Computed values

[r2SCAN+U] BaMn(CO3)F2 (P63/m), at 300 K: 50% quantile of the κ_L-weighted phonon frequency distribution = 54 1/cm, 90% quantile of the κ_L-weighted phonon frequency distribution = 270 1/cm